Relaxed structures from a DFT study of interstitial H near the interface of SiO2 on 4H-SiC(1-100)

They can include metastable forms and reference structures, such as a clean host or a free molecule. Learned potentials proposed many of the starting structures, and made any amorphous part.

A periodic cell (C80H5O69Si112, charge +1), relaxed in r2SCAN:
266
Lattice="12.3112 0 0 0 10.0772 0 -0.1149 0.7693 25.09" pbc="T T T"
Si 7.625 5.157 0.194
Si 4.533 5.27 0.172
C 7.756 7.063 0.2
C 1.494 7.178 0.234
C 4.606 7.185 0.151
H 3.038 10.027 0.169
Si 10.752 5.141 0.34
Si 1.484 5.286 0.306
C 10.742 7.037 0.35
C 6.077 4.569 1.048
Si 6.098 2.684 1.134
Si 3.03 2.775 1.122
C 9.158 4.538 1.12
Si 3.059 7.758 1.132
Si 6.162 7.768 1.056
Si 12.296 2.648 1.154
Si 9.188 2.693 1.222
C 12.302 4.534 1.163
C 3.037 4.67 1.176
Si 9.215 7.756 1.19
Si 12.281 7.757 1.175
C 3.045 9.626 1.192
C 6.17 9.65 1.153
C 9.195 9.649 1.173
C 12.235 9.635 1.187
Si 1.501 0.191 2.039
Si 4.594 0.199 2.02
C 1.528 2.083 2.024
C 4.554 2.096 1.999
Si 7.666 0.185 2.087
Si 10.725 0.183 2.095
C 7.636 2.082 2.061
C 10.745 2.077 2.066
C 6.149 7.111 2.849
Si 3.046 5.244 2.944
Si 6.111 5.211 2.875
Si 9.183 5.207 2.913
Si 12.284 5.196 2.943
C 3.054 7.132 2.914
C 9.208 7.104 2.937
C 12.284 7.097 2.932
Si 1.513 2.701 3.813
Si 4.572 2.704 3.796
Si 7.653 2.7 3.826
Si 10.742 2.698 3.832
C 1.511 4.591 3.834
C 4.585 4.594 3.8
C 7.646 4.588 3.796
C 10.729 4.586 3.81
Si 1.512 7.742 3.819
Si 4.603 7.747 3.782
Si 7.664 7.731 3.808
Si 10.747 7.728 3.832
C 1.5 9.63 3.815
C 4.596 9.635 3.799
C 7.669 9.618 3.841
C 10.736 9.616 3.848
Si 3.048 0.179 4.696
Si 6.124 0.181 4.705
Si 9.203 0.176 4.731
Si 12.28 0.179 4.719
C 3.044 2.075 4.695
C 6.113 2.075 4.686
C 9.2 2.074 4.712
C 12.282 2.076 4.706
Si 1.504 5.22 5.612
Si 4.587 5.221 5.581
Si 7.658 5.22 5.583
Si 10.736 5.219 5.593
C 1.509 7.115 5.601
C 4.596 7.117 5.568
C 7.667 7.112 5.583
C 10.744 7.11 5.603
Si 3.041 2.699 6.469
Si 6.122 2.698 6.457
Si 9.207 2.699 6.489
Si 12.274 2.7 6.482
C 3.05 4.589 6.491
C 6.119 4.585 6.461
C 9.203 4.588 6.478
C 12.267 4.59 6.494
Si 3.056 7.735 6.479
Si 6.132 7.738 6.47
Si 9.206 7.737 6.487
Si 12.278 7.736 6.498
C 3.045 9.624 6.475
C 6.129 9.625 6.476
C 9.21 9.625 6.5
C 12.279 9.624 6.493
C 4.586 2.071 7.325
C 1.494 2.073 7.356
C 7.661 2.073 7.351
C 10.748 2.081 7.394
Si 1.504 10.255 7.372
Si 4.587 10.253 7.352
Si 7.668 10.256 7.368
Si 10.748 10.259 7.392
Si 6.12 5.217 8.232
C 6.141 7.109 8.241
Si 3.051 5.215 8.28
Si 9.206 5.221 8.261
Si 12.259 5.218 8.279
C 3.058 7.11 8.267
C 9.208 7.114 8.265
C 12.271 7.111 8.284
Si 1.484 2.69 9.127
Si 4.591 2.696 9.079
Si 7.661 2.7 9.12
C 1.486 4.58 9.15
C 7.653 4.587 9.097
Si 4.619 7.724 9.14
Si 7.672 7.74 9.148
C 4.593 9.608 9.121
C 7.676 9.625 9.142
Si 10.749 2.705 9.185
C 4.605 4.586 9.167
C 10.725 4.597 9.21
Si 1.51 7.735 9.152
Si 10.728 7.74 9.18
C 1.499 9.621 9.153
C 10.753 9.629 9.172
C 3.049 2.039 9.914
C 6.107 2.062 9.96
C 9.193 2.071 10.021
Si 3.057 10.219 10.007
Si 6.125 10.255 9.993
Si 9.212 10.265 10.04
C -0.018 2.089 10.11
Si -0.026 10.262 10.079
Si 7.645 5.226 10.844
Si 1.482 5.226 10.917
C 1.515 7.116 10.934
C 4.661 7.104 10.93
C 7.677 7.124 10.937
Si 4.645 5.211 10.98
Si 10.716 5.248 11.017
C 10.71 7.141 10.992
Si 3.033 2.69 11.611
Si 6.066 2.668 11.711
C 3.031 4.578 11.748
Si 9.206 2.677 11.793
C 9.12 4.553 11.776
Si 3.107 7.687 11.776
Si -0.033 7.751 11.811
Si 6.17 7.791 11.83
C 3.07 9.559 11.796
C 6.134 9.665 11.764
C 9.214 9.683 11.832
Si -0.017 2.743 11.928
C 6.205 4.542 11.861
C -0.049 4.638 11.931
Si 9.174 7.806 11.869
C -0.023 9.615 11.879
C 4.514 2.08 12.589
C 7.601 2.108 12.633
C 1.61 2.04 12.652
C 10.731 2.073 12.718
Si 1.563 10.215 12.681
Si 4.588 10.267 12.652
Si 7.644 10.322 12.669
Si 10.754 10.277 12.771
O 8.699 4.934 13.152
O 3.277 6.917 13.235
O 12.231 7.091 13.319
Si 7.155 4.438 13.522
Si 2.988 5.324 13.452
O 6.381 7.485 13.467
O 8.976 7.552 13.509
Si 0.081 5.492 13.613
H 10.658 2.463 13.743
O 7.308 2.825 13.89
O 2.125 2.505 13.958
Si 3.77 2.764 14.12
H 4.62 9.812 14.059
O 1.561 5.235 14.203
O 1.701 9.715 14.221
O 7.611 9.715 14.191
O 4.006 4.393 14.331
Si 7.658 8.086 14.323
O 10.796 9.78 14.343
O 11.387 5.061 14.813
O 6.665 5.111 14.878
O 4.221 2.068 15.487
O 2.797 7.746 15.737
Si 1.757 8.996 15.656
O 7.678 7.823 15.932
Si 11.203 9.404 15.856
O 0.235 8.499 15.969
Si 11.333 4.721 16.386
Si 6.107 5.163 16.384
O 5.086 6.423 16.452
O 10.975 3.146 16.577
O 11.581 0.659 16.688
O 9.979 8.746 16.67
Si 3.992 7.534 16.821
O 2.265 10.102 16.751
Si 4.197 2.836 16.907
O 2.933 3.84 17.05
O 5.477 3.796 16.982
O 0.452 4.966 17.148
O 10.125 5.522 17.089
O 4.622 9.036 17.1
Si 8.518 8.354 17.231
O 7.409 5.291 17.298
Si 11.719 2.026 17.455
Si 3.575 10.156 17.717
O 0.9 2.481 17.83
Si 1.548 3.977 17.84
O 4.161 1.578 17.94
Si 8.797 5.561 18.012
O 7.813 9.659 17.99
O 3.254 7.102 18.208
O 8.675 7.173 18.367
O 11.005 1.841 18.932
O 8.924 4.366 19.139
H 10.146 10.625 19.095
O 3.17 9.593 19.189
O 1.884 4.413 19.359
Si 3.343 8.014 19.543
Si 7.927 10.227 19.513
O 9.669 9.889 19.621
O 7.906 1.787 19.783
O 4.841 7.791 20.109
Si 8.579 3.277 20.312
O 11.725 8.153 20.352
Si 11.324 2.138 20.539
O 2.117 7.584 20.483
O 7.045 9.297 20.5
Si 1.26 4.355 20.845
O 0.248 3.078 20.878
Si 10.754 9.341 20.851
O 9.944 2.788 21.047
O 0.399 5.723 21.064
Si 0.652 7.322 21.09
Si 6.098 8.034 21.079
O 11.559 10.712 21.125
O 6.932 6.652 21.226
O 7.8 4.168 21.436
O 2.447 4.125 21.939
O 9.614 8.944 21.883
Si 7.797 5.637 22.171
O 9.238 6.418 22.328
O 5.474 8.316 22.524
O 0.612 7.911 22.574
Si 9.347 7.875 23.067
O 2.934 8.962 23.105
Si 2.751 4.5 23.494
Si 4.469 8.921 23.621
O 4.102 5.411 23.744
O 7.312 5.458 23.71
Si 1.412 8.795 23.657
O 0.762 10.303 23.677
O 4.977 10.481 23.721
O 7.65 0.892 23.847
O 10.491 0.865 23.874
O 1.465 5.423 23.888
O 7.97 8.224 23.88
H 10.693 5.497 24.017
O 10.631 8.139 24.015
Si 11.979 1.036 24.567
Si 6.173 1.11 24.552
Si 9.07 1.203 24.601
O 2.858 3.251 24.56
O 5.961 2.72 24.739
O -0.098 2.655 24.756
O 9.082 2.825 24.805

A periodic cell (C80H5O69Si112, charge -1), relaxed in r2SCAN:
266
Lattice="12.3112 0 0 0 10.0772 0 -0.1149 0.7693 25.09" pbc="T T T"
C 4.64 7.184 0.12
Si 7.641 5.156 0.209
Si 4.556 5.277 0.161
C 1.514 7.18 0.216
H 3.072 10.025 0.167
Si 10.763 5.142 0.338
Si 1.502 5.293 0.308
C 10.752 7.035 0.349
C 7.767 7.06 0.254
Si 6.116 2.687 1.139
Si 3.049 2.781 1.119
C 9.178 4.537 1.144
C 6.09 4.567 1.069
Si 3.092 7.758 1.092
Si 6.17 7.763 1.056
Si 0.007 2.649 1.155
Si 9.208 2.695 1.23
C 0.007 4.536 1.169
C 3.057 4.674 1.182
Si 9.232 7.753 1.206
Si 12.303 7.756 1.155
C 3.067 9.627 1.191
C 9.215 9.649 1.181
C 12.259 9.635 1.188
C 6.188 9.65 1.161
Si 1.524 0.19 2.033
Si 4.615 0.198 2.015
C 1.55 2.085 2.033
C 4.57 2.097 2.009
Si 7.684 0.184 2.085
Si 10.747 0.182 2.09
C 7.655 2.082 2.072
C 10.768 2.077 2.076
Si -0.01 5.2 2.941
Si 6.125 5.215 2.878
Si 9.203 5.21 2.92
Si 3.066 5.251 2.94
C -0.007 7.101 2.929
C 3.076 7.139 2.904
C 6.161 7.114 2.865
C 9.231 7.106 2.96
Si 1.533 2.706 3.814
Si 4.589 2.708 3.797
Si 7.671 2.704 3.828
Si 10.764 2.701 3.834
C 1.53 4.596 3.84
C 4.601 4.598 3.812
C 7.663 4.593 3.808
C 10.75 4.589 3.822
Si 1.535 7.745 3.809
Si 7.681 7.733 3.811
Si 10.771 7.73 3.834
Si 4.619 7.75 3.78
C 1.521 9.633 3.819
C 4.614 9.639 3.806
C 7.688 9.622 3.848
C 10.758 9.62 3.853
Si -0.01 0.183 4.719
Si 3.067 0.183 4.696
Si 6.142 0.185 4.706
Si 9.223 0.18 4.731
C -0.009 2.081 4.715
C 3.062 2.079 4.704
C 6.13 2.079 4.695
C 9.22 2.078 4.721
Si 1.523 5.226 5.613
Si 4.604 5.226 5.584
Si 7.675 5.225 5.587
Si 10.756 5.224 5.598
C 1.529 7.121 5.603
C 4.612 7.123 5.575
C 7.684 7.117 5.594
C 10.766 7.115 5.612
Si -0.017 2.706 6.486
Si 3.058 2.705 6.474
Si 6.14 2.704 6.461
Si 9.226 2.705 6.493
C -0.025 4.596 6.502
C 3.067 4.596 6.499
C 6.136 4.592 6.47
C 9.221 4.595 6.487
Si -0.012 7.742 6.502
Si 3.074 7.742 6.482
Si 6.148 7.744 6.474
Si 9.225 7.743 6.491
C -0.013 9.63 6.499
C 3.063 9.631 6.481
C 6.147 9.632 6.483
C 9.23 9.631 6.506
C 4.603 2.078 7.334
C 1.513 2.08 7.366
C 7.68 2.08 7.359
C 10.767 2.088 7.401
Si 1.523 10.262 7.377
Si 4.604 10.259 7.357
Si 7.687 10.263 7.373
Si 10.768 10.266 7.397
Si 6.136 5.225 8.238
C 6.158 7.118 8.249
Si -0.033 5.226 8.285
Si 3.068 5.223 8.286
Si 9.223 5.229 8.267
C -0.021 7.12 8.292
C 3.076 7.118 8.274
C 9.226 7.122 8.272
Si 1.503 2.699 9.136
Si 4.607 2.706 9.088
Si 7.678 2.708 9.128
C 7.67 4.596 9.104
Si 4.636 7.733 9.148
C 4.61 9.617 9.127
C 7.694 9.634 9.149
Si 10.767 2.714 9.191
C 1.504 4.589 9.158
C 4.622 4.595 9.175
C 10.743 4.606 9.216
Si 1.529 7.744 9.159
Si 7.69 7.749 9.157
Si 10.746 7.749 9.189
C 1.517 9.631 9.16
C 10.772 9.639 9.18
C 3.068 2.05 9.925
C 6.124 2.072 9.968
C 9.211 2.081 10.028
Si 3.075 10.229 10.017
Si 6.143 10.265 10.001
C 0 2.099 10.117
Si -0.007 10.272 10.091
Si 9.231 10.274 10.051
Si 1.498 5.237 10.927
Si 7.66 5.236 10.853
C 1.533 7.128 10.939
C 4.678 7.116 10.938
C 7.695 7.135 10.943
Si 4.662 5.222 10.991
Si 10.734 5.259 11.025
C 10.726 7.152 11
Si 3.051 2.701 11.626
Si 6.081 2.68 11.724
Si 9.224 2.687 11.801
C 3.047 4.591 11.755
C 9.136 4.563 11.781
Si 3.124 7.701 11.785
Si -0.016 7.766 11.818
Si 6.189 7.804 11.843
C 3.089 9.572 11.801
C 6.151 9.678 11.769
C 9.235 9.695 11.841
Si 0 2.755 11.938
C 6.221 4.552 11.868
C -0.032 4.651 11.937
Si 9.188 7.818 11.886
C -0.004 9.628 11.887
C 4.53 2.093 12.605
C 7.619 2.118 12.636
C 1.626 2.047 12.663
C 10.748 2.087 12.724
Si 1.582 10.217 12.705
Si 4.606 10.279 12.664
Si 7.663 10.33 12.679
Si 10.775 10.29 12.798
O 8.714 4.946 13.153
O 3.291 6.934 13.242
O -0.059 7.107 13.318
Si 7.171 4.452 13.54
Si 3.002 5.342 13.464
O 6.399 7.5 13.471
O 8.984 7.566 13.518
Si 0.089 5.509 13.628
H 10.678 2.476 13.75
O 7.327 2.835 13.891
O 2.138 2.522 13.962
Si 3.782 2.781 14.145
H 4.641 9.82 14.068
O 1.573 5.248 14.202
O 1.736 9.691 14.226
O 7.624 9.727 14.193
O 4.02 4.41 14.33
Si 7.669 8.097 14.358
O 10.833 9.816 14.361
O 11.385 5.095 14.808
O 6.672 5.123 14.883
O 4.216 2.1 15.514
Si 1.769 8.995 15.69
O 2.8 7.738 15.791
O 7.663 7.83 15.947
Si 11.194 9.421 15.902
O 0.236 8.516 15.97
Si 11.337 4.705 16.383
Si 6.132 5.189 16.41
O 5.097 6.435 16.433
O 11.023 3.119 16.472
O 9.941 8.737 16.619
O 2.285 10.122 16.744
O 11.566 0.647 16.757
Si 4.21 2.863 16.949
Si 4.024 7.55 16.872
O 5.502 3.809 16.976
O 2.971 3.893 17.12
O 0.463 4.958 17.127
O 10.133 5.483 17.099
O 4.633 9.067 17.076
O 7.445 5.301 17.29
Si 8.49 8.403 17.277
Si 11.716 2.048 17.471
O 0.951 2.455 17.71
Si 3.59 10.162 17.733
Si 1.538 3.961 17.849
O 4.168 1.592 17.953
Si 8.817 5.582 18.05
O 7.738 9.684 17.958
O 3.347 7.106 18.266
O 8.719 7.189 18.358
O 11.051 2.113 18.928
O 8.922 4.429 19.196
O 3.168 9.597 19.181
H 6.157 7.66 19.346
O 1.77 4.37 19.391
Si 7.902 10.263 19.525
Si 3.152 8.016 19.609
O 7.857 1.877 19.736
O 9.491 9.849 19.651
O 1.669 7.681 20.123
Si 8.552 3.279 20.328
Si 11.267 2.126 20.535
O 11.401 8.064 20.482
O 6.89 9.499 20.524
O 4.282 7.727 20.672
Si 5.972 7.988 20.806
Si 10.514 9.394 20.798
Si 1.167 4.327 20.892
O 0.206 3.031 21.016
O 9.903 2.782 21.09
O 0.312 5.694 21.123
Si 0.426 7.319 21.052
O 11.49 10.679 21.054
O 6.787 6.59 21.308
O 7.795 4.167 21.48
O 2.418 4.132 21.944
O 9.513 9.1 22.024
Si 7.736 5.655 22.172
O 9.169 6.481 22.34
O 0.659 7.894 22.536
O 5.635 8.418 22.463
Si 9.294 7.929 23.078
O 2.978 8.955 23.099
Si 2.754 4.497 23.483
Si 4.56 8.909 23.504
Si 1.451 8.783 23.605
O 0.795 10.295 23.677
O 4.11 5.393 23.755
O 7.342 5.434 23.758
O 4.958 10.503 23.754
O 7.663 0.912 23.866
O 10.519 0.874 23.897
O 1.471 5.411 23.907
H 10.691 5.481 24.021
O 10.621 8.12 24.019
O 7.969 8.267 23.978
Si 6.179 1.11 24.543
Si 12.013 1.032 24.555
Si 9.088 1.204 24.597
O 2.867 3.251 24.567
O -0.064 2.653 24.767
O 5.972 2.723 24.755
O 9.109 2.826 24.822

A periodic cell (C80H5O69Si112, charge -1), relaxed in r2SCAN:
266
Lattice="12.3112 0 0 0 10.0772 0 -0.1149 0.7693 25.09" pbc="T T T"
Si 7.676 5.17 0.042
Si 4.55 5.295 0.149
C 7.765 7.117 0.202
C 1.51 7.218 0.245
C 4.622 7.209 0.156
H 3.058 10.052 0.167
Si 10.783 5.199 0.296
Si 1.498 5.327 0.318
C 10.764 7.103 0.382
C 6.115 4.612 1.002
Si 6.113 2.729 1.108
Si 3.046 2.812 1.122
C 9.188 4.595 1.097
Si 3.08 7.79 1.123
Si 6.18 7.786 1.061
C 6.191 9.678 1.138
Si 0.006 2.696 1.159
Si 9.214 2.756 1.217
C 0.008 4.583 1.181
C 3.057 4.703 1.18
Si 9.222 7.784 1.212
Si 12.302 7.796 1.195
C 3.066 9.66 1.194
C 9.213 9.691 1.159
C 12.255 9.675 1.187
Si 1.518 0.228 2.034
Si 4.621 0.233 2.005
C 1.547 2.12 2.036
C 4.574 2.133 2.002
C 7.654 2.122 2.047
Si 7.686 0.223 2.065
Si 10.739 0.221 2.082
C 10.765 2.117 2.072
Si 6.136 5.242 2.837
Si -0.011 5.233 2.945
Si 9.202 5.245 2.886
Si 3.066 5.277 2.939
C 6.159 7.142 2.861
C 3.071 7.165 2.918
C -0.005 7.133 2.954
C 9.224 7.139 2.963
Si 1.531 2.735 3.814
Si 4.59 2.736 3.788
Si 7.667 2.733 3.808
Si 10.759 2.733 3.828
C 1.53 4.624 3.842
C 4.609 4.626 3.792
C 7.665 4.62 3.782
C 10.743 4.62 3.812
Si 1.532 7.774 3.823
Si 4.619 7.776 3.78
Si 7.677 7.762 3.807
Si 10.764 7.76 3.836
C 1.518 9.662 3.819
C 4.613 9.666 3.797
C 7.684 9.652 3.834
C 10.752 9.65 3.847
Si -0.016 0.21 4.715
Si 3.065 0.209 4.691
Si 6.141 0.211 4.696
Si 9.217 0.207 4.722
C -0.014 2.108 4.711
C 3.062 2.105 4.699
C 6.13 2.105 4.684
C 9.214 2.105 4.71
Si 1.519 5.248 5.611
Si 4.604 5.248 5.57
Si 7.671 5.247 5.567
Si 10.748 5.248 5.588
C 1.524 7.143 5.61
C 4.607 7.145 5.572
C 7.677 7.14 5.588
C 10.759 7.139 5.612
Si -0.024 2.727 6.481
Si 3.055 2.725 6.467
Si 6.136 2.723 6.451
Si 9.218 2.725 6.482
C 3.065 4.615 6.491
C 6.133 4.611 6.457
C 9.213 4.615 6.475
C 12.279 4.617 6.496
Si -0.02 7.762 6.501
Si 3.069 7.761 6.481
Si 6.143 7.764 6.468
Si 9.217 7.763 6.485
C -0.02 9.651 6.496
C 3.058 9.65 6.477
C 6.142 9.652 6.476
C 9.223 9.652 6.499
C 4.599 2.095 7.326
C 1.507 2.098 7.359
C 7.673 2.097 7.351
C 10.758 2.106 7.394
Si 1.516 10.28 7.373
Si 4.599 10.277 7.351
Si 7.681 10.28 7.366
Si 10.76 10.284 7.392
Si 6.129 5.238 8.226
C 6.149 7.131 8.241
Si 3.061 5.237 8.278
Si 9.214 5.242 8.256
Si 12.268 5.24 8.279
C -0.03 7.134 8.289
C 3.067 7.132 8.271
C 9.217 7.136 8.264
Si 1.493 2.71 9.129
Si 4.599 2.716 9.078
Si 7.669 2.719 9.12
C 7.662 4.607 9.093
Si 4.626 7.743 9.141
Si 7.681 7.76 9.146
C 4.601 9.628 9.122
C 7.687 9.646 9.143
Si 10.756 2.725 9.184
C 1.495 4.601 9.152
C 4.614 4.605 9.165
C 10.732 4.617 9.21
Si 1.519 7.755 9.157
Si 10.737 7.761 9.182
C 1.507 9.642 9.159
C 10.763 9.65 9.177
C 3.059 2.058 9.917
C 6.114 2.078 9.959
C 9.201 2.09 10.023
Si 3.065 10.236 10.013
Si 6.134 10.272 9.994
Si 9.222 10.284 10.049
C -0.012 2.108 10.11
Si -0.019 10.28 10.091
Si 7.649 5.241 10.841
Si 1.484 5.242 10.923
C 1.52 7.134 10.938
C 4.665 7.119 10.928
C 7.684 7.14 10.929
Si 4.648 5.225 10.98
Si 10.719 5.265 11.02
C 10.715 7.158 10.991
Si 3.037 2.704 11.617
Si 6.067 2.676 11.714
C 3.034 4.593 11.75
Si 9.211 2.689 11.798
C 6.208 4.549 11.848
C 9.12 4.567 11.777
Si 3.113 7.701 11.78
Si -0.03 7.768 11.816
Si 6.176 7.805 11.824
C 3.075 9.573 11.802
C 6.14 9.679 11.761
C 9.224 9.699 11.841
Si -0.017 2.759 11.929
C -0.048 4.655 11.934
Si 9.178 7.822 11.87
C -0.018 9.631 11.895
C 1.608 2.051 12.648
C 4.514 2.093 12.6
C 7.604 2.113 12.632
C 10.734 2.091 12.723
Si 1.57 10.223 12.707
Si 4.595 10.278 12.658
Si 7.65 10.323 12.681
Si 10.76 10.293 12.809
O 8.689 4.944 13.15
O 3.283 6.926 13.234
O 12.228 7.107 13.318
O 6.382 7.484 13.446
Si 7.144 4.445 13.514
Si 2.983 5.336 13.46
O 8.977 7.555 13.497
Si 0.066 5.509 13.629
H 10.669 2.485 13.747
O 2.108 2.532 13.947
O 7.305 2.834 13.883
Si 3.752 2.769 14.138
H 4.637 9.818 14.061
O 1.553 5.254 14.199
O 1.732 9.729 14.245
O 7.609 9.699 14.191
O 3.984 4.396 14.34
Si 7.654 8.066 14.332
O 10.811 9.833 14.385
O 6.586 5.112 14.831
O 11.364 5.094 14.814
O 4.154 2.049 15.499
O 2.766 7.714 15.744
Si 1.749 8.985 15.685
O 7.636 7.738 15.907
Si 11.155 9.367 15.912
O 0.222 8.505 15.952
O 11.055 3.008 16.358
Si 11.309 4.61 16.364
Si 6.067 5.129 16.361
O 5.027 6.37 16.438
O 9.937 8.567 16.574
Si 3.959 7.492 16.838
O 2.27 10.048 16.806
O 11.444 0.54 16.879
Si 4.17 2.797 16.94
O 5.454 3.749 16.938
O 2.925 3.807 17.146
O 0.421 4.862 17.137
O 10.083 5.298 17.131
O 4.618 8.984 17.082
O 7.392 5.247 17.205
Si 8.492 8.234 17.238
Si 11.656 1.992 17.473
O 0.905 2.352 17.724
Si 3.601 10.097 17.756
O 4.176 1.526 17.945
Si 1.487 3.861 17.867
O 7.736 9.508 17.932
Si 8.736 5.404 18.042
O 3.233 7.073 18.227
O 8.672 7.031 18.339
O 10.961 2.225 18.9
O 8.705 4.191 19.114
O 3.268 9.534 19.237
O 1.719 4.28 19.405
Si 7.955 10.085 19.474
Si 3.354 7.943 19.599
O 9.549 9.71 19.582
O 7.754 1.634 19.72
O 4.811 7.606 20.196
Si 8.317 3.121 20.337
O 11.651 8.165 20.398
O 6.975 9.184 20.444
Si 11.141 2.188 20.517
O 2.054 7.597 20.473
Si 10.625 9.396 20.742
Si 1.106 4.33 20.904
O 11.506 0.667 20.959
O 9.712 2.663 21.076
O 0.026 3.138 21.052
O 0.35 5.756 21.089
Si 0.581 7.359 21.099
Si 6.154 7.899 21.082
O 7.069 6.591 21.232
H 9.264 5.191 21.264
O 7.399 3.921 21.401
O 2.351 4.114 21.96
O 9.633 9.132 21.983
Si 8.04 5.482 22.052
O 5.512 8.23 22.54
O 0.623 7.923 22.601
O 9.178 6.631 22.817
O 2.963 8.969 23.113
Si 9.334 8.137 23.195
Si 2.722 4.519 23.485
O 7.385 5.289 23.644
Si 1.429 8.824 23.648
Si 4.515 8.903 23.591
O 4.071 5.438 23.735
O 0.807 10.347 23.683
O 5.028 10.464 23.689
O 7.671 1.047 23.823
O 10.527 0.977 23.864
O 1.453 5.449 23.913
H 10.829 5.515 24.001
O 7.972 8.585 24.03
O 10.664 8.393 24.122
Si 6.191 1.145 24.519
Si 12.009 1.081 24.553
Si 9.095 1.277 24.576
O 2.856 3.281 24.571
O 5.912 2.739 24.741
O -0.049 2.698 24.774
O 9.13 2.892 24.814
